Calculations on Fe₆TaTi (P6₃/mmc, No. 194) with GGA-PBE yield a formation energy of -0.05 eV/atom.
Calculations on Hf₃Se₄Te₂ (P3̄m1, No. 164) with GGA-PBE (remark: doubtful: it includes the strain energy of another functional's geometry) yield a formation energy of -1.20 eV/atom.